Calculated properties

Crystal & Space group & Case & Theory & Remark & Total magnetic moment per atom [μ_B/atom] & observed \\
\hline
Fe2Co3Pt & Cmmm & - & DFT (PBE) & - & 1.86 & - \\
MnAu$_{4}$O$_{4}$ & I$\bar{4}$2m, tetragonal & +1.5% uniaxial strain along [001], other dimensions held & DFT (PBE) & - & 0.08 & - \\
CsCrP2Te7 & C2 & +2% uniaxial strain along [100], other dimensions held & DFT (PBE) & - & 0.27 & - \\
L12 Ni$_{3}$Si & - & on the lattice of Ni3Ge & PW91 & - & 0.00 & - \\
RuCo3 & P-6m2 & - & DFT (PBEsol) & - & 0.00 & - \\
GdLiO$_{2}$ & I4$_{1}$/amd, tetragonal & - & DFT (PBE) & - & 1.75 & - \\
FeVO3 & R3c & - & r2SCAN meta-GGA & - & 1.16 & FeVO3 (phase not stated): saturation moment per atom = 0.03 μB (4.2 K, at 11 kG, weak net moment, vibrating coil magnetometer) \\
AlCr$_{3}$Li$_{4}$O$_{8}$ & C2, monoclinic & - & r2SCAN meta-GGA & - & 0.19 & - \\
NiCoRu & I4mm, tetragonal & - & DFT (PBEsol) & doubtful & 0.33 & - \\
V$_{3}$NiNa$_{2}$O$_{10}$ & Pm, monoclinic & - & r2SCAN meta-GGA & - & 0.19 & - \\
FeCrLa$_{2}$O$_{6}$ & Fm$\bar{3}$m, cubic & - & DFT (PBE) & not the ground state & 0.75 & - \\
CoMnV$_{2}$ & P4/mmm, tetragonal & - & DFT-LDA & - & 0.25 & - \\
SnVS$_{4}$ & C2/m, monoclinic & +2.4% uniaxial strain along [001] & DFT-LDA & - & 0.02 & - \\
CsRb2Mn2F7 & I4/mmm & - & PBE+U & - & 0.00 & - \\
VMo$_{2}$WSe$_{8}$ & P$\bar{6}$m2, hexagonal & +0.5% biaxial strain in the (0001) plane & PBE+D3(BJ) & - & 0.07 & - \\
Ag2NiInF7 & Imma & - & r2SCAN meta-GGA & - & 0.00 & saturation moment per atom = 0.00255 μB (spontaneous moment, extrapolated to 0 K, magnetisation) \\